1. a-InGaZnO₄ (low density, 5.53 g/cc), Zn atom (bonded to 2 O; to 3 O without the defect; 1.39 Å from the defect) at an O vacancy holding one H (charge -1; as H on metal; the missing O was bonded to 3 In and 1 Ga; nearest metals Zn at 1.4 Å, In at 1.8 Å, In at 2.3 Å, Ga at 3.0 Å and Ga at 3.5 Å): HSE06 on r²SCAN geometries (remark: such values missed their lab check; a learned potential made the glass; metals trap two of the electrons, and in HSE06 such forms are almost never as stable as charge +1; includes a lasting rearrangement of the glass) C_Q (e²qQ/h) of ⁶⁷Zn 31.0 MHz